DFT results

formula; case; functional; remark; result
Si(CH2Cl)(CH3)2-OSiH3 (cluster model of a silylated oxide or low-k film) undergoing Si-O bond cleavage by F⁻ in water; 3 additional explicit H₂O, etchant at 1 mol L⁻¹, associative reaction path; ωB97M-V/SMD//B3LYP-D4; "this method missed its lab check; the change with temperature is unreliable"; "Gibbs energy of activation at 80 °C taken as the largest increase from the reactants or any preceding minimum 92.3 kJ/mol; lg(k/s⁻¹) per bond from Eyring theory at 80 °C and c(etchant) = 1 mol/L -0.8"
HF-mediated Ti–O bond scission in the TiO2 model cluster Ti(OH)3-OTi(OH)3 in water; plus 4 explicit H2O, etchant conc. 1 M, route beginning with attachment of the incoming group to the metal; ωB97M-V/SMD//B3LYP-D4; "this method missed its lab check; the change with temperature is unreliable; the metal has fewer neighbors than in many solids, so may react far more easily than its film; the metal may hold too few waters; ωB97M-V's barriers on metals are below measured ones; forms with a further bridge, which can be much lower, were left out"; "Gibbs energy of activation at 80 °C taken as the largest increase from the reactants or any preceding minimum 42.9 kJ/mol; lg(k/s⁻¹) per bond from Eyring theory at 80 °C and c(etchant) = 1 mol/L 6.5"
the aqueous cleavage of the Si-Si bond of Si(SiH3)F2-SiH3 (a cluster model of silicon) by water; 2 further explicit waters, in pure water, associative path; ωB97M-V/SMD//B3LYP-D4; "this method missed its lab check; the change with temperature is unreliable"; "Gibbs energy of activation at 80 °C taken as the largest increase from the reactants or any preceding minimum 102.1 kJ/mol; log₁₀(k_TST/s⁻¹) per bond (pure H₂O, 80 °C) -2.2; Gibbs energy of activation at 160 °C taken as the largest increase from the reactants or any preceding minimum 116.1 kJ/mol; log₁₀(k_TST/s⁻¹) per bond (pure H₂O, 160 °C) -1.1"
wet-chemical oxidation of silicon by an aqueous NH3/H2O2 mixture as modeled at the Si-Si bond of the SiH2F-SiH3 cluster; stepwise oxidation mechanism, with 3 additional explicit waters, etchant as a preformed complex at 1 M; ωB97M-V/SMD//B3LYP-D4; "this method missed its lab check; the change with temperature is unreliable"; "Gibbs energy of activation at 80 °C taken as the largest increase from the reactants or any preceding minimum 42.5 kJ/mol; log10 of the per-bond transition state theory rate in s⁻¹ at 80 °C with 1 M preformed etchant complex 6.6"